Within hybrid DFT (HSE06), Zr migration by the interstitial mechanism in Si2N2O in Cmc21 (path: the lowest for long-range travel along one line, charge +2) (remark: the supercell may bias an open shell's anisotropy; not checked against measurements) is found to have a dE_m/dε for in-plane biaxial strain, (001) plane (ε > 0 in tension) of -88 meV/% and a strain coefficient of the migration energy under uniaxial tension along [100] of -13 meV/%.

Within r2SCAN+rVV10, substitutional Ru_Al at the coincidence boundary between NiAl (110) and two graphene sheets (preferred site, 1 solute/1.04 nm², 9:20 surface cells, twisted by 30°, graphene strained by 0.8% and -1.2% in plane) (remark: an idealized interface, with no sites tried inside the graphene) is found to have a shortest Ru-Ni distance from the solute of 2.45 Å, a shortest Ru-Al distance from the solute of 2.78 Å, a Bader charge of the Ru solute of -0.75 e, a Hirshfeld magnetic moment of the Ru solute of 0.00 μB and a V_Vor(Ru solute) of 12.0 Å³.

an isolated slab with 12 metal-atom layers built from bulk antipolar Pbca Hf0.5Zr0.5O2 in the (011) orientation (Miller indices referred to a 10.0 × 5.2 × 5.1 Å cell, alternating Hf and Zr planes, clean surface) was studied in r2SCAN+rVV10 (remark: not checked against measurements), where its interlayer spacing between cation layers 7 and 8 (numbered from the surface with the higher vacuum level) equals 1.815 Å, its interlayer spacing between cation layers 8 and 9 (numbered from the surface with the higher vacuum level) equals 1.823 Å, its interlayer spacing between cation layers 9 and 10 (numbered from the surface with the higher vacuum level) equals 1.818 Å, its interlayer spacing between cation layers 10 and 11 (numbered from the surface with the higher vacuum level) equals 1.880 Å and its interlayer spacing between cation layers 11 and 12 (numbered from the surface with the higher vacuum level) equals 1.633 Å.

A Ga atom (neighbours O at 1.82, 1.86 and 1.87 Å; H at 1.55 Å; nearest metal Ga at 3.03 Å; 1.55 Å from the defect) at an O vacancy holding two H (charge 0; as two H on metals; the missing O was bonded to 2 In and 2 Ga; nearest metals Ga at 1.8 Å, In at 2.3 Å, Ga at 2.5 Å, In at 2.6 Å and Ga at 3.5 Å) in amorphous In-Ga oxide (In:Ga = 3:1) was studied in LAK on r2SCAN geometries (remark: such values missed their lab check; a learned potential made the glass; the sign means little, as η is near 1), where its gallium-71 quadrupolar coupling C_Q equals 19.9 MHz and its ηQ equals 0.93.

A F-on-O substitution in alpha-quartz GeO2 (μ_tot(q = 0) = 1 μB, μ_tot(q = -1) = 0 μB, q = 0 in a metastable atomic configuration) was studied in HISS (remark: one charge is never the lowest (negative U); it has rearranged away from the named sites; such values missed their lab check), where its Franck-Condon photoionization energy for electron release from charge -1 equals 5.01 eV and its vertical emission energy for recombination of a valence band hole with the defect in charge state -1 equals 1.90 eV.

The complex formed by a Sc-on-Si substitution and a Sc-on-Si substitution in 4H-SiC (4H polytype, charge -1, spin 1/2, on the quasi-cubic site of Si and the quasi-cubic site of Si, about C1 symmetry, nucleus: Sc with 4 C at 2.09 to 2.14 Å, part of the defect, 2.09 Å from the atom with the most spin) was studied in PBEsol on HSE06 geometries (remark: not checked against measurements), where its scandium-45 quadrupole coupling constant (QCC) equals -8.53 MHz.

Within RPBE, a single Ir adatom at a close-packed step of Au(100) (remark: the same calculation in r2SCAN+rVV10 missed its lab check on barriers; the adatom is metastable, as it's lower once it enters or rearranges the surface; it may sink or react before it hops; functionals disagree on its spin) is found to have an upper-terrace surface diffusion activation energy, hop mechanism of 1.327 eV, a diffusion barrier for hopping along the lower step edge of 0.541 eV, a barrier for adatom descent by rolling over the step edge, from the upper-edge site of 1.455 eV, an ES barrier for descent by hopping, E_saddle(step) − E_saddle(terrace) of 0.061 eV, a step-down diffusion barrier via atomic exchange, relative to the upper-edge site of 0.113 eV and a ΔEES for the exchange mechanism, ETS(descent) − ETS(terrace) of -1.281 eV.

The etch step (*Si)SiCl3 + Cl(g) → *Si• + SiCl4(g) (Cl• breaking the last Si-Si back bond; once the site has reacted with 2 Cl2) on Si0.5Ge0.5(100)-(2×1) with one Cl per dimer atom (one Si at the site starts with bonds of 2.05, 2.06 and 2.06 Å to Cl and 2.46 Å to another Si, simulation cell of 1.22 nm²) was studied in RPBE//r2SCAN+rVV10 (remark: r2SCAN+rVV10 missed its lab check on barriers; includes the strain of a crowded layer; one random arrangement of the alloy; semilocal DFT tends to lower or remove radicals' barriers), where its E(TS) − E(adsorbed state) equals 0.47 eV and its Ea,rev (from the adsorbed products) equals 5.51 eV.

the aqueous cleavage of the Si-Si bond of SiH(OSiH3)(SiH3)-SiH3 (a cluster model of silicon's native oxide) by acid hydrolysis with H3O⁺ (3 added explicit waters, c(etchant) = 1 mol/L, associative path instead of the lowest path located) was studied in r2SCAN-D4/SMD//B3LYP-D4 (remark: this method missed its lab check; probably too high, as the hydronium must stay beside the bond), where its maximum Gibbs energy rise from the reactants or any minimum to a later transition state at 25 °C equals 171.6 kJ mol⁻¹.

Within hybrid DFT (HSE06), C_i near SiO2 on polar-face 4H-SiC (model 3) (1.3 Å into the amorphous SiO2 from interface 1, the Si face, (0001), of 4H-SiC against SiO2, bonded to 1 O + 1 Si at charge +2, bonded to 1 O + 2 Si at charge -2) (remark: one site in one model; includes a wider rearrangement of the stack; this method missed its lab check; includes rebonding) is found to have an E_vert(-1 → 0) − EV in 4H-SiC of 0.72 eV, a Franck-Condon relaxation energy in charge state 0 after the vertical transition from -1 of 2.26 eV and a ΔQ between the relaxed geometries of charge states 0 and -1 of 9.0 amu^½ Å.

Within rev-vdW-DF2, the reaction Al(CH3)2Cl* → Al(CH3)Cl* + CH3* on Al-terminated Al3Ta(110) precovered with 8.6 CH3 per nm² (1.4 nm² cell) (remark: this method missed its lab check on clean surfaces' barriers; the layer has a lower arrangement that the search missed; the layer rearranges into a higher form than its reference, and a lower one may exist) is found to have a forward activation barrier from the adsorbed reactant of 2.90 eV and an apparent activation energy relative to the gas-phase reactant of 2.35 eV.

the gas-phase ion-pair formation e⁻ + Hdmap → CH3CH(CH2)OH⁻ + NMe2⁺ (rearranged) + e⁻ (parent molecule: 1-dimethylamino-2-propanol) was studied in ωB97M-V//ωB97X-D3(BJ) (remark: not checked against measurements), where its 0 K thermochemical limit for the reaction equals 8.55 eV.

SiH2I adsorbed on Si-terminated MnP-type RhSi(011) (axes b < a < c) precovered with 4.4 CH2CHCH2 per nm² (slab area 1.58 × 10⁻¹⁴ cm² per cell) was studied in RPBE//rev-vdW-DF2 (remark: the same calculation in rev-vdW-DF2 missed its lab check on clean surfaces; the layer rearranges into a higher form than its reference, and a lower one may exist), where its E_form (ref. SiH4(g), HI(g), H2(g)) equals 0.22 eV and its coverage-induced change in adsorption energy from the clean surface (positive if weaker) equals 1.67 eV.

Within r2SCAN ΔSCF, an O atom (neighbours Ga at 1.97 Å (which has 4 O), In at 2.17 Å (5 O), In at 2.22 Å (6 O), In at 2.24 Å (5 O); 2.65 Å from the defect) at an O vacancy (charge 0; the missing O was bonded to 4 In; nearest metals In at 1.8 Å, In at 1.9 Å, In at 2.4 Å, In at 2.5 Å and Ga at 3.5 Å) in amorphous In-Ga oxide (In:Ga = 2:1) (remark: not checked against measurements; a learned potential made the glass) is found to have a ΔBE(O 1s) relative to the O mean in the defect-free film of 0.69 eV.

Within PBEsol on HSE06 geometries, the complex formed by a N-on-O substitution and a S-on-O substitution in beta-Ga2O3 in C2/m, no. 12 (charge 0, spin 1/2, on the O site with 3 Ga at a mean 1.91 Å and the O site with 3 Ga at a mean 1.87 Å, about C1 symmetry, nucleus: Ga with 2 O at 1.82 to 1.84 Å, 1 N at 1.86 Å and 1 S at 2.19 Å, 1.86 Å from the atom with the most spin) (remark: this charge is never the stable one) is found to have a ⁶⁹Ga nuclear quadrupole coupling eQV_zz/h of -21.9 MHz and a Voronoi atomic spin population ρ of -0.001 electrons.

Within r2SCAN+rVV10, the reaction O-H* + Si2Cl6 → O-Si(SiCl3)Cl2* + HCl (first ligand exchange; SiCl3 = trichlorosilyl) on hydroxylated monoclinic ZrO2(-111), with 2.3 terminal OH, 2.3 bridging OH and 2.3 H2O per nm² (simulation box cross-sectional area: 1.33 nm2) (remark: not checked against measurements) is found to have an energy change on reactant adsorption (adsorbed minus separated) of -0.65 eV and an energy of the separated products relative to the separated reactants for the best site identified of -0.96 eV.

Within DFT (r2SCAN), an O atom (bonded to 2 Ga and 1 Zn; 3.91 Å from the defect) at interstitial H (charge -1; as H on metal; nearest metals Zn at 1.6 Å, In at 1.9 Å, In at 2.8 Å, Ga at 3.1 Å and In at 3.4 Å) in amorphous In-Ga-Zn-O (In:Ga:Zn = 3:2:1) (remark: not checked against measurements; a learned potential made the glass; usually not the lowest form at this charge; includes a lasting rearrangement of the glass; without the cell's charged background, about 0.2 eV higher per unit of positive charge; with the core hole its sign may differ) is found to have an O 1s binding energy shift without final-state effects, relative to the O average in the defect-free film of 0.10 eV and a ΔEB(O 1s, initial state) with respect to the same site in the defect-free cell of -0.18 eV.

SiH3Cl* → SiH2Cl* + H* on Ni-precovered Ni/Si-terminated NiSi(111) (7.8 Ni/nm²) (slab area 1.16 × 10⁻¹⁴ cm² per cell) was studied in harmonic transition-state theory on r2SCAN+rVV10//rev-vdW-DF2 (remark: the same calculation in rev-vdW-DF2 missed its lab check on clean surfaces' barriers; the saddle is mainly another motion than the bond's breaking), where its log10 of the reactive sticking probability at 300 °C equals 0.0.

the gas-phase oxidative addition Rh(C2H4)(acac) + HBr → RhH(C2H4)(acac)Br (acac: acetylacetonate) was studied in ωB97M-V//ωB97X-D3(BJ) (remark: this method missed its lab check on transition metals' reaction enthalpies), where its ΔrH(298 K) equals -133.0 kJ mol⁻¹, its free enthalpy of reaction ΔrG at 100 °C and 1 bar equals -77.2 kJ mol⁻¹, its free enthalpy of reaction ΔrG at 200 °C and 1 bar equals -62.0 kJ mol⁻¹, its free enthalpy of reaction ΔrG at 300 °C and 1 bar equals -46.8 kJ mol⁻¹ and its free enthalpy of reaction ΔrG at 400 °C and 1 bar equals -31.8 kJ mol⁻¹.

The band of the Hf-Cl stretch of Cl bonded to Hf (one mode per cell) at the reacting site after the step B-O-H* + HfCl4 → B-O-HfCl3* + HCl (earlier: BCl3 binds at O-H and loses Cl as HCl, then H2O replaces the grafted group's Cl with OH, releasing HCl (twice)) on Q³ α-cristobalite SiO2(101) surface (4.9 SiOH nm⁻²) (computational cell 1.6 nm² in area) was studied in DFT (PBEsol) (remark: the product may have lower forms), where its d_avg of the bonds involved in the stretching mode equals 2.399 Å.

Within transition-state theory on r2SCAN+rVV10 with PBEsol's prefactor, Fe/Pd(111) (single adatom, B step, triangular microfacet) (remark: this method missed its lab check on barriers; the adatom is metastable, as it's lower once it enters or rearranges the surface; the slab's magnetism may be an artefact; only a scale, as the barrier is under 3 kT) is found to have a terrace diffusion hop rate per path at 250 °C of 1.8e+11 s⁻¹ and a terrace diffusion hop rate per path at 400 °C of 3.3e+11 s⁻¹.

A Ga atom (bonded to 6 O; 2.51 Å from the defect) at interstitial H (charge -1; as a hydroxyl; nearest metals Ga at 2.4 Å, Ga at 2.5 Å, In at 2.6 Å, Ga at 2.7 Å and In at 2.9 Å) in amorphous In-Ga-Zn-O (In:Ga:Zn = 2:3:1) was studied in DFT (r2SCAN) (remark: not checked against measurements; a learned potential made the glass; it may ionize in a larger cell; metals trap two of the electrons, and in HSE06 such forms are almost never as stable as charge +1; without the cell's charged background, about 0.2 eV higher per unit of positive charge; with the core hole its sign may differ), where its Ga 1s binding energy shift without final-state effects, relative to the Ga average in the defect-free film equals -0.13 eV and its ΔEB(Ga 1s, initial state) with respect to the same site in the defect-free cell equals 0.20 eV.

Within DFT (PBEsol), Al,H-codoped monoclinic Hf0.5Zr0.5O2 (P21/c) with Al on 6.25% of cation sites and H on 3.12% of anion sites (0 GPa, Hf15Zr15Al2O62H2 quasirandom supercell, single configuration) (remark: not checked against measurements) is found to have a calculated electronic band gap (counting any defect levels) of 3.55 eV.

Within harmonic transition-state theory on rev-vdW-DF2, SiHCl3* → SiCl3* + H* over Si-terminated tetragonal WSi2(112) in the presence of 4.8 CH3 per nm² (slab area 1.24 × 10⁻¹⁴ cm² per cell) (remark: this method missed its lab check on clean surfaces' barriers; the layer rearranges into a higher form than its reference, and a lower one may exist; may be too fast, as any rise to the separated fragments isn't counted) is found to have a log10 of the forward rate coefficient in s⁻¹ at 200 °C of -3.4, a log10 of the forward rate coefficient in s⁻¹ at 300 °C of -0.7, a log10 of the forward rate coefficient in s⁻¹ at 400 °C of 1.2 and a log10(reaction probability per collision from the gas) at 300 °C, site blocking by the layer ignored of -14.7.